Simulation summary

Task: estimate the rev-vdW-DF2 result for the reaction H2* → 2 H* on Al-terminated γ-TiAl(110) (remark: not checked against measurements).
Answer: reaction energy E_rxn, non-interacting separate adsorbates -1.09 eV

Task: estimate the r²SCAN+rVV10 result for the reaction aniline → NHPh* + H* (by N-H scission, on the surface's metal atoms) on W(110)-(2×1)-O (0.5 ML, threefold hollow sites) (supercell area of 1.13 nm²) (remark: not checked against measurements).
Answer: E(adsorbed products) − E(separated reactants) -1.94 eV

Task: estimate the RPBE//rev-vdW-DF2 result for the surface reaction RuO3_ads → RuO2_ads + O_ads on single-crystal Ru(0001) (remark: this method puts whole depositions too far uphill).
Answer: reaction energy E_rxn, non-interacting separate adsorbates -0.40 eV

Task: estimate the r²SCAN+rVV10//rev-vdW-DF2 result for the reaction CNC(CH3)NC* + O* → CNC(CH2)NC* + OH* on the Rh(111) surface (remark: not checked against measurements; the slab's lower magnetic state isn't used).
Answer: reaction energy E_rxn, non-interacting separate adsorbates 1.05 eV

Q: What does rev-vdW-DF2//r²SCAN+rVV10 give for the reaction BH3(g) → BH2* + H* (dissociative adsorption) at the two atoms of one dimer (bare Ge and bare Ge) on clean Ge(001)-2×1, strained by −1.5% in its plane (2.48 nm² cell) (remark: not checked against measurements; other bonds change too)?
A: The E(product) − E(separated reactants) is -1.19 eV.

Q: What does r²SCAN+rVV10//rev-vdW-DF2 give for the surface reaction MoOF3_ads → MoF3_ads + O_ads on single-crystal Mo(321) (remark: this method puts whole depositions too far uphill)?
A: The reaction energy E_rxn, non-interacting separate adsorbates is -0.25 eV.

Q: What does RPBE//rev-vdW-DF2 give for the reaction SiCl* + H* → HCl* + Si* on Mo/Si-terminated tetragonal MoSi2(110) (remark: not checked against measurements)?
A: The reaction energy E_rxn, non-interacting separate adsorbates is 0.91 eV.

Task: estimate the optB88-vdW//rev-vdW-DF2 result for the reaction Co(acac)* + H* → Co* + Hacac* on Co(0001) (Hacac: acetylacetone (enol), acac: acetylacetonate) (remark: this method puts whole depositions too far uphill).
Answer: reaction energy E_rxn, non-interacting separate adsorbates 0.76 eV

Q: What does RPBE//rev-vdW-DF2 give for the reaction NbH3Cp2* + H* → NbH3(Cp)* + CpH* on Si-terminated NbSi2(10-12) (remark: this method puts whole depositions too far uphill; the surface itself rearranges)?
A: The reaction energy E_rxn, non-interacting separate adsorbates is -0.97 eV.

Q: What does HSE06-D3(BJ)//r²SCAN+rVV10 give for the reaction PhCOOH → C7H5O2* + H* (by O-H scission, opening one of the surface's Si-O bonds; PhCOOH = benzoic acid) on amorphous SiO2 with 4.1×10¹⁴ OH/cm² (supercell area of 1.45 nm²) (remark: not checked against measurements; one patch of a glass that a learned potential made; the slab has a lower form)?
A: The E(adsorbed products) − E(separated reactants) is -0.62 eV.

Task: estimate the HSE06-D3(BJ)//r²SCAN+rVV10 result for the etch step *Ga + *OH + HF(g) + HF(g) → *Ga-F + HF(g) + H2O(g) (HF turning OH into H2O, with a second HF as the proton's relay, with its F going to Ga) on OH-covered amorphous InGaZnO4 (6.9 nm⁻²) (cell area 1.16 nm²) (remark: not checked against measurements; one patch of a glass that a learned potential made; the product is barely a minimum; the surface is metastable, as it has a lower form).
Answer: reaction energy before product desorption, relative to the separated reactants -1.62 eV and co-desorption energy of the two gaseous products 1.28 eV

Task: estimate the HSE06-D3(BJ)//r²SCAN+rVV10 result for the reaction O-H* + HfCp(NMe2)3 → O-Hf(C5H5)(NMe2)2* + HNMe2 (HfCp(NMe2)3 = (cyclopentadienyl)tris(dimethylamido)hafnium) on β-Si3N4(0001) surface terminated with 6.0 OH nm⁻² and 6.0 NH nm⁻² (supercell area of 1.50 nm²) (remark: not checked against measurements; the gaseous product is hardly bound there; the slab has a lower form).
Answer: E(adsorbed products) − E(separated reactants) -1.53 eV

Q: What does r²SCAN+rVV10//rev-vdW-DF2 give for the reaction CHNH* → CH* + NH* on Mo/N-terminated β-Mo2N(001) (remark: not checked against measurements)?
A: The reaction energy E_rxn, non-interacting separate adsorbates is -0.82 eV.

Q: What does r²SCAN+rVV10//rev-vdW-DF2 give for the formation of SiH* and hfac* from SiHOC(CF3)(CHC(CF3)(O))* on the (111) facet of Cu (hfac: hexafluoroacetylacetonate) (remark: not checked against measurements)?
A: The reaction energy E_rxn, non-interacting separate adsorbates is 0.50 eV.

Task: estimate the rev-vdW-DF2 result for CH2OH(a) → HCHO(a) + H(a) on Al3Sc(111)-Al/Sc (remark: not checked against measurements).
Answer: reaction energy E_rxn, non-interacting separate adsorbates -1.14 eV

Task: estimate the RPBE//rev-vdW-DF2 result for Ta(C2H4)Cl4(ads) → TaCl4(ads) + C2H4(ads) on Al3Ta(110) with Al termination (remark: this method puts whole depositions too far uphill; the program warned about an electronic state).
Answer: reaction energy E_rxn, non-interacting separate adsorbates -0.56 eV

Task: estimate the r²SCAN+rVV10 result for the reaction MoCl5 → MoCl4* + Cl* at a full inhibitor layer of butanoic acid (bound by nPrCOOH + OH* → C4H7O2* + H2O; 4.5 per nm²), less one molecule per cell, on amorphous Al2O3 with 7.2 OH per nm² (1.11 nm² cell) (remark: not checked against measurements; one patch of a glass that a learned potential made; the reference layer relaxed to a lower form; the slab has a lower form).
Answer: E(adsorbed products) − E(separated reactants) -0.33 eV

Task: estimate the RPBE//rev-vdW-DF2 result for the reaction AlH(N(CH3)2)2* → AlH(N(CH3)2)* + N(CH3)2* on Al/Rh-terminated RhAl(110) (remark: this method puts whole depositions too far uphill).
Answer: reaction energy E_rxn, non-interacting separate adsorbates 0.35 eV

Task: estimate the r²SCAN+rVV10//rev-vdW-DF2 result for the surface reaction CHCHCHCHC_ads → CHCHCHC_ads + CH_ads at the N/Ti-terminated (100) surface of TiN (remark: not checked against measurements).
Answer: reaction energy E_rxn, non-interacting separate adsorbates 0.84 eV

Q: What does rev-vdW-DF2 give for SiBr3CH3* dissociation to SiBr3* and CH3* on the silicon-terminated (021) surface of C49-phase TiSi2 (a < c < b setting) (remark: not checked against measurements)?
A: The reaction energy E_rxn, non-interacting separate adsorbates is -0.79 eV.

Q: What does rev-vdW-DF2 give for dissociation of adsorbed SiH2OC(CH3)(CHC(CH3)(O)) into adsorbed SiHOC(CH3)(CHC(CH3)(O)) and an adsorbed H atom on the Ni/Si-terminated (111) surface of NiSi (remark: not checked against measurements)?
A: The reaction energy E_rxn, non-interacting separate adsorbates is -0.32 eV.

Task: estimate the rev-vdW-DF2//r²SCAN+rVV10 result for the reaction O-H* + MoCl5 → O-MoCl4* + HCl (first ligand exchange) on hydroxylated m-HfO2(-111) (2.3 terminal OH nm⁻², 2.3 bridging OH nm⁻²) (surface supercell of 1.31 nm²) (remark: not checked against measurements; other bonds change too).
Answer: net reaction energy including product desorption, from separated reactants to separated products -1.20 eV

Q: What does rev-vdW-DF2 give for the surface reaction CoH(PF3)2_ads → CoH(PF3)_ads + PF3_ads at the Co/Si-terminated (100) surface of CoSi (remark: this method puts whole depositions too far uphill)?
A: The reaction energy E_rxn, non-interacting separate adsorbates is -0.28 eV.

Task: estimate the optB88-vdW//rev-vdW-DF2 result for Al(CH3)2F(ads) → Al(CH3)F(ads) + CH3(ads) on RuAl(100) with Al termination (remark: this method puts whole depositions too far uphill).
Answer: reaction energy E_rxn, non-interacting separate adsorbates 0.43 eV

Task: estimate the r²SCAN+rVV10//rev-vdW-DF2 result for surface decomposition of SiH2N(CH3)2* to SiHN(CH3)2* + H* on the Si termination of Mo3Si(110) (remark: not checked against measurements).
Answer: reaction energy E_rxn, non-interacting separate adsorbates 0.38 eV

Q: What does HSE06-D3(BJ)//r²SCAN+rVV10 give for the reaction Ru(tmm)(CO)3 → Ru(tmm)(CO)2* + CO (Ru(tmm)(CO)3 = tricarbonyl(trimethylenemethane)ruthenium) at a full inhibitor layer of acetylacetone (enol) (bound by Hacac + OH* → C5H7O2* + H2O; 2.8 per nm²), less one molecule per cell, on Cu2O(100) with a bridging OH density of 5.6 nm⁻², as a model of the native oxide on Cu (supercell area of 1.43 nm²) (remark: not checked against measurements)?
A: The E(adsorbed products) − E(separated reactants) is 0.86 eV and the net reaction energy with reactants and products at infinite separation is 0.75 eV.

Task: estimate the HSE06-D3(BJ)//r²SCAN+rVV10 with a ωB97M-V cluster correction result for the reaction C (second layer) + Si (top layer) → C (top layer) + Si (second layer) (direct exchange between the top two layers; the two bonded atoms swap places directly, with no adatom or vacancy to help) on H/Si(001)-(2×1) with ε∥ = −3.0% (surface supercell of 2.22 nm²) (remark: not checked against measurements).
Answer: reaction energy -0.12 eV

Q: What does r²SCAN+rVV10//rev-vdW-DF2 give for the reaction CH2CHCCH* → CHCHCCH* + H* on Ir(211) (remark: not checked against measurements)?
A: The reaction energy E_rxn, non-interacting separate adsorbates is -0.32 eV.

Task: estimate the HSE06-D3(BJ)//r²SCAN+rVV10 result for the reaction H* + H* → H2(g) (recombinative desorption) at two neighbouring rebonded atoms at a step's foot (Si-H and Si-H) on otherwise clean silicon (001) surface with (2×1) terraces separated by rebonded SB steps (surface supercell of 4.73 nm²) (remark: not checked against measurements; a structure isn't fully relaxed; its electronic state is in doubt; other bonds change too; the steps were kept buckled, though a level form with spins is lower in some methods).
Answer: reaction energy to the separated products 2.28 eV